According to r2SCAN meta-GGA, an orthorhombic Y3Ni6Zn5(001) slab (Immm) (NSP calculation) has a work function of 3.4 eV.

At the r2SCAN meta-GGA level, a tetragonal Mn12Ge5(110) slab (I4/m) shows a work function of 4.1 eV.

At the r2SCAN meta-GGA level, an orthorhombic HoFeCo(001) slab (Imma) shows a work function of 3.2 eV.

At the r2SCAN meta-GGA level, a cubic RuSn(210) slab (P2_13) shows a work function of 4.5 eV.

At the r2SCAN meta-GGA level, an orthorhombic HfTi2C3(103) slab (Immm) shows a work function of 4.4 eV.

According to r2SCAN meta-GGA, an orthorhombic Hf4SiN2(130) slab (Cmcm) has a work function of 3.6 eV.

According to r2SCAN meta-GGA, a tetragonal Pd2NbAl(102) slab (P4/mmm) has a work function of 4.8 eV.

According to r2SCAN meta-GGA, a monoclinic Sc2WC2(131) slab (C2/c) has a work function of 3.5 eV.